## iridium (space group Fm3̄m), isolated [111] nanowire with a diameter of 0.92 nm, made, 31 atoms/cell
RPBE on rescaled r2SCAN geometries results
remark: not checked against measurements
per-atom excess energy E_exc vs. bulk (0 K): 1.131 eV per atom
excess energy normalized by the nominal surface area at 0 K: 2.86 J/m^2

## clean (111) surface of copper, reaction [C5HF6O2]* + Hf(NMe2)4 → NMe2* + [C5HF6O2]Hf(NMe2)3* (Hf(NMe2)4 = tetrakis(dimethylamido)hafnium) at a full inhibitor layer of hexafluoroacetylacetone (enol) (bound by Hhfac → C5HO2F6* + ½ H2; 2.7 per nm²), lateral cell area: 1.48 nm²
optB88-vdW//r2SCAN+rVV10 results
remark: not checked against measurements; a surface atom is drawn up, over an unknown barrier
reaction energy from the separated reactants to the adsorbed products: -0.27 eV

## reactant-side complex (gas-phase ligand exchange, CuCl + SiH₂I₂ → CuI + SiH₂ClI), singlet state
PW6B95-D3(BJ)//ωB97X-D3(BJ) results
remark: not checked against measurements
H(298 K) − ΣH(free reactants, 298 K): -103.3 kJ/mol

## gaseous AlH(tBu), name: (tert-butyl)hydridoaluminium
ωB97M-V//ωB97X-D3(BJ) results
Al 3p weight in the hole orbital created by vertical ionization: 48 %
Al 3s weight in the hole orbital created by vertical ionization: 21 %
C 2p weight in the hole orbital created by vertical ionization: 13 %
H 1s weight in the hole orbital created by vertical ionization: 10 %
proportion of the orbital vacated on vertical ionisation lying outside the occupied shells of the free atoms: 6 %
RMS radius of the orbital vacated by vertical ionization: 1.9 Å

## gas-phase dissociative electron attachment e⁻ + WO2Et2 → WO2Et⁻ (rearranged) + C2H5
ωB97M-V//ωB97X-D3(BJ) results
remark: not checked against measurements
E_th (thermochemical, 0 K): 0.11 eV

## (110) surface of molybdenum with a 2×1 superstructure of oxygen in threefold hollows at half-monolayer coverage, C atom (bonded to 2 H and 2 C) of intact adsorbed EtCOOH, at a coverage of 0.89/nm²
r2SCAN+rVV10 results
length of the C–H bond: 1.09 Å
shortest C–C bond: 1.48 Å
length of the longest carbon–carbon bond: 1.54 Å
vertical position with respect to the top non-H surface atom prior to adsorption: 2.8 Å

## SF6 adsorbed on bare GaN(10-10), coverage 1.01 per nm², intact
r2SCAN+rVV10 results
remark: not checked against measurements; at best metastable, as a reacted form is lower in r2SCAN+rVV10
ΔE_ads (negative means binding): -0.35 eV

## C2H5 adsorbed on Al-terminated θ-CuAl2(001)
RPBE//rev-vdW-DF2 results
remark: the same calculation in rev-vdW-DF2 missed its lab check
E_form using CH₄ gas and H₂ gas as references: 1.36 eV